Simulation summary

Compound  Symmetry  Method  Result
monoclinic ZnRuO4 (zinc ruthenium oxide)  P2/c, monoclinic  r2SCAN meta-GGA  Bader partial charge averaged over Zn sites 1.46 e; Bader partial charge averaged over Ru sites 2.24 e; Bader partial charge averaged over O sites -0.93 e
tetragonal Nb4O5 (niobium oxide)  P42/nmc, tetragonal  r2SCAN shifted to the HSE06 gap  refractive index at 589 nm (E ⊥ c) 3.98; refractive index n_c at 589 nm 3.75
triclinic NaCu2HfCl8 (sodium copper hafnium chloride)  P-1, triclinic  r2SCAN+rVV10 shifted to the HSE06 gap  refractive index at 589 nm for light polarized nearly perpendicular to the ab plane 1.62; principal refractive index at 589 nm (40° from a) 1.82; refractive index at 589 nm in a direction 14° from the b axis 1.85
SrNiPd2In4  R-3m  r2SCAN meta-GGA  unscreened plasma energy of the conduction electrons 5.11 eV; lowest principal unscreened plasma frequency 2.79 eV; energy of the lowest plasmon mode 11.48 eV; plasmonic figure of merit −ε′/ε″ at 633 nm 0.42; fraction of incident sunlight absorbed by an opaque specimen 39 %; visible light transmittance of a 10 nm film 36 %